B19 MoRh (space group Pmma), averaged over orientations, single crystal with fully diffuse surfaces
functional: PBEsol + a Boltzmann size-effect model
remark: not checked against measurements; its bulk resistivity comes from a calculation that missed its lab check; the lattice has imaginary phonons at 295 K in one or more functionals
thin-film resistivity at 295 K (5 nm thick): 17.4 μΩ cm
thin-film resistivity at 295 K (10 nm thick): 14.0 μΩ cm
thin-film resistivity at 295 K (20 nm thick): 12.3 μΩ cm
thin-film resistivity at 295 K (50 nm thick): 11.3 μΩ cm